Simulation summary

Calculations on BaSrNBr in R3̄m, No. 166 with DFT-HSE06 yield a formation energy of -1.31 eV/atom.
With Boltzmann equation in r2SCAN, with Ge's mass set to 28.1, we obtain for Li2GeS3 in Cmc21 (temperature: 300, mass of: Ge, mass: 28.1) a share of κ_lat due to interband phonon tunnelling at 300 K (r2SCAN, Boltzmann equation, mass substitution on one element) of 2.88 %, a Γ_4ph/Γ_total of heat-carrying phonons at 300 K (r2SCAN, BTE, mass of one element changed) of 13.3 %, a κ-weighted median phonon MFP at 300 K with mass substitution on one element (Boltzmann transport, r2SCAN meta-GGA) of 63.1 nm, a κL along a at 300 K (BTE, r2SCAN, one element's mass modified) of 5.78 W/(m·K), a phonon thermal conductivity along the b axis at T = 300 K from r²SCAN Boltzmann transport calculations with the mass of one atomic species modified of 6.53 W/(m·K) and a phonon thermal conductivity in the c direction at 300 K from the BTE with r2SCAN force constants and one element assigned a different mass of 7.92 W/(m·K).
Calculations on Ag₅Si₂ in Cmcm, No. 63 with DFT-r2SCAN yield a second-highest principal plasma energy divided by the highest of 0.96, a flat-surface solar absorptance of 23 %, a luminous transmittance in daylight (200 nm film) of 0.00 %, a localised surface plasmon Q factor (−ε1/ε2) for 555 nm light of 1.08, a reflectivity R(λ = 555 nm) of 68 % and a reflectance difference between polarizations at 555 nm of 16 points.
With DFT-r2SCAN, we obtain for a (010)-oriented surface of ScNi₈P₂ in C2/m, No. 12 (without spin polarization) a vacuum work function of 4.63 eV.